r2SCAN meta-GGA run on CaPdPt2O6 (Cmmm) finished: average volume of calcium atoms by Bader partitioning = 11.1 Å^3, average volume of palladium atoms by Bader partitioning = 16.0 Å^3, average volume of platinum atoms by Bader partitioning = 13.1 Å^3, average volume of oxygen atoms by Bader partitioning = 10.8 Å^3
r2SCAN meta-GGA run on LaYRu2Zn intermetallic (Imm2) finished: average volume of lanthanum atoms by Bader partitioning = 21.6 Å^3, average volume of yttrium atoms by Bader partitioning = 16.0 Å^3, average volume of ruthenium atoms by Bader partitioning = 24.0 Å^3, average volume of zinc atoms by Bader partitioning = 17.6 Å^3
r2SCAN meta-GGA run on Ca8PdGa2 intermetallic (C2/m) finished: average volume of calcium atoms by Bader partitioning = 18.9 Å^3, average volume of palladium atoms by Bader partitioning = 64.1 Å^3, average volume of gallium atoms by Bader partitioning = 58.5 Å^3
r2SCAN meta-GGA run on KPt6AgB2 (P6/mmm) finished: average volume of potassium atoms by Bader partitioning = 13.6 Å^3, average volume of platinum atoms by Bader partitioning = 18.2 Å^3, average volume of silver atoms by Bader partitioning = 16.5 Å^3, average volume of boron atoms by Bader partitioning = 6.0 Å^3
r2SCAN+U run on In3NpCl6 (indium neptunium chloride) (P2_1/c) finished: average volume of indium atoms by Bader partitioning = 32.1 Å^3, average volume of neptunium atoms by Bader partitioning = 21.1 Å^3, average volume of chlorine atoms by Bader partitioning = 34.1 Å^3
r2SCAN meta-GGA run on Sc2TiNiIr2Al3 (Amm2) finished: average volume of scandium atoms by Bader partitioning = 10.3 Å^3, average volume of titanium atoms by Bader partitioning = 9.9 Å^3, average volume of nickel atoms by Bader partitioning = 25.4 Å^3, average volume of iridium atoms by Bader partitioning = 28.9 Å^3, average volume of aluminum atoms by Bader partitioning = 9.6 Å^3
r2SCAN meta-GGA run on BaAuSn2 intermetallic (Cmcm) finished: average volume of barium atoms by Bader partitioning = 29.2 Å^3, average volume of gold atoms by Bader partitioning = 27.5 Å^3, average volume of tin atoms by Bader partitioning = 29.8 Å^3
r2SCAN meta-GGA run on Mg5InSn4 intermetallic (P4/mmm) finished: average volume of magnesium atoms by Bader partitioning = 7.9 Å^3, average volume of indium atoms by Bader partitioning = 37.8 Å^3, average volume of tin atoms by Bader partitioning = 39.6 Å^3
r2SCAN meta-GGA run on Y7GeS5 (Cmcm) finished: average volume of yttrium atoms by Bader partitioning = 17.1 Å^3, average volume of germanium atoms by Bader partitioning = 37.2 Å^3, average volume of sulfur atoms by Bader partitioning = 27.1 Å^3
r2SCAN meta-GGA run on La5Zn2Sn5 intermetallic (C2/m) finished: average volume of lanthanum atoms by Bader partitioning = 25.5 Å^3, average volume of zinc atoms by Bader partitioning = 20.8 Å^3, average volume of tin atoms by Bader partitioning = 36.6 Å^3
r2SCAN meta-GGA run on Hf2Ta3Ir intermetallic (P6_3/mmc) finished: average volume of hafnium atoms by Bader partitioning = 15.6 Å^3, average volume of tantalum atoms by Bader partitioning = 19.1 Å^3, average volume of iridium atoms by Bader partitioning = 25.3 Å^3
r2SCAN+U run on Ag3MnO4 (silver manganese oxide) (C2/c) finished: average volume of silver atoms by Bader partitioning = 18.2 Å^3, average volume of manganese atoms by Bader partitioning = 7.7 Å^3, average volume of oxygen atoms by Bader partitioning = 13.0 Å^3
r2SCAN+rVV10 run on RbNaLiAs (rubidium sodium lithium arsenide) (R3m) finished: average volume of rubidium atoms by Bader partitioning = 37.0 Å^3, average volume of sodium atoms by Bader partitioning = 12.8 Å^3, average volume of lithium atoms by Bader partitioning = 4.6 Å^3, average volume of arsenic atoms by Bader partitioning = 65.2 Å^3
r2SCAN+rVV10 run on Al3AsTe3 (Cm) finished: average volume of aluminum atoms by Bader partitioning = 8.4 Å^3, average volume of arsenic atoms by Bader partitioning = 39.4 Å^3, average volume of tellurium atoms by Bader partitioning = 45.4 Å^3
r2SCAN+rVV10 run on AuInS2 (gold indium sulfide) (Pnma) finished: average volume of gold atoms by Bader partitioning = 28.2 Å^3, average volume of indium atoms by Bader partitioning = 17.4 Å^3, average volume of sulfur atoms by Bader partitioning = 25.7 Å^3
r2SCAN+rVV10 run on Sc2SeBr2 (R-3m) finished: average volume of scandium atoms by Bader partitioning = 11.5 Å^3, average volume of selenium atoms by Bader partitioning = 28.1 Å^3, average volume of bromine atoms by Bader partitioning = 34.6 Å^3